Simulation summary

## Mn₉W₂Zr in R3̄m
r2SCAN results
formation energy from the elements: 0.12 eV/atom

## Na2Mn2(C2O4)3·2H2O in P21/c
r²SCAN+U+rVV10 results
formation energy from the elements: -1.48 eV/atom

## AuNi₆Fe₂ in C2/m
r2SCAN results
formation energy from the elements: -0.02 eV/atom

## KAgScBr6 in C2
r²SCAN+rVV10 results
formation energy from the elements: -1.38 eV/atom

## AuRh₃La₂As₄ in P4̄m2
r2SCAN results
formation energy from the elements: -0.97 eV/atom

## AgCuSn2Te4 in Fmm2
r²SCAN+rVV10 results
formation energy from the elements: -0.09 eV/atom

## NaYbCu2F8 in I422
r²SCAN+U results
formation energy from the elements: -2.85 eV/atom

## AlZnPdHf in F4̄3m
r2SCAN results
formation energy from the elements: -0.55 eV/atom

## HfCoTe₂ in Cmce
r²SCAN+rVV10 results
formation energy from the elements: -0.59 eV/atom

## C₁₁H₂₁AuCl₄N₂ in Cmc2₁
r²SCAN+rVV10 results
formation energy from the elements: -0.24 eV/atom

## MnEr₂C₄ in P1̄
r2SCAN results
formation energy from the elements: -0.39 eV/atom

## Zn₈Nb₃Zr in P3m1
r2SCAN results
formation energy from the elements: -0.24 eV/atom

## FePd3Pt4 in I4/mmm
r2SCAN results
formation energy from the elements: -0.17 eV/atom

## Ni₂CuTeO₆ in P1
r²SCAN+U results
formation energy from the elements: -1.14 eV/atom

## MgRh4Zn5 in C2/m
r2SCAN results
formation energy from the elements: -0.45 eV/atom

## La4Ni2Ga5 in P2/m
r2SCAN results
formation energy from the elements: -0.52 eV/atom

## Ga₂Zn₈Au in C2/m
r2SCAN results
formation energy from the elements: -0.01 eV/atom

## AlIn₂Mg₆ in C2/c
r2SCAN results
formation energy from the elements: -0.03 eV/atom

## YbSrRb₂As₂ in P4̄m2
r²SCAN+rVV10 results
formation energy from the elements: -0.96 eV/atom

## Bi₃Zn₃Zr₁₀ in P6̄2m
r2SCAN results
formation energy from the elements: -0.34 eV/atom

## Rh3PdSn2 in Cmmm
r2SCAN results
formation energy from the elements: -0.34 eV/atom

## In₂ZnPt₂PdHf₃ in Amm2
r2SCAN results
formation energy from the elements: -0.81 eV/atom

## HfPuCl₆ in C2/m
r²SCAN+rVV10 results
formation energy from the elements: -2.22 eV/atom

## La₇BCl₁₂ in R3̄
r²SCAN+rVV10 results
formation energy from the elements: -2.30 eV/atom